{"compound": "LaLuS3(100)", "space_group": "P21/m", "system": "6.9-Å-thick slab", "method": "DFT-PBE", "surface energy [J/m2]": 0.60}
{"compound": "TaWMo(11-20)", "space_group": "P3m1", "system": "11.3-Å-thick slab", "method": "DFT-PBE", "surface energy [J/m2]": 2.90}
{"compound": "δ-WN", "space_group": "P-6m2", "system": "(11-20) surface, 5.7 Å film", "method": "WC", "remark": "doubtful: it includes the strain energy of another functional's geometry", "surface energy [J/m2]": 2.17}
{"compound": "L12 ScIn3(111)", "system": "10.3-Å-thick slab", "method": "PW91", "remark": "doubtful: it includes the strain energy of another functional's geometry", "surface energy [J/m2]": 0.53}
{"compound": "AuNiSn", "space_group": "I4/mmm", "system": "(001) surface, 6.3 Å film", "method": "PET-OMat-S (machine-learned potential)", "surface energy [J/m2]": 0.53}
{"compound": "GaAlAs2(010)", "space_group": "Cm", "system": "6.0-Å-thick slab", "method": "DFT (LDA)", "remark": "doubtful: it includes the strain energy of another functional's geometry", "surface energy [J/m2]": 0.91}
{"compound": "cadmium silicon arsenide(11-20)", "space_group": "R3m", "system": "8.3-Å-thick slab", "method": "DFT-PBE", "surface energy [J/m2]": 0.20}
{"compound": "ThPd(001)", "space_group": "Pnma", "system": "8.7-Å-thick slab", "method": "DFT-r2SCAN", "surface energy [J/m2]": 1.45}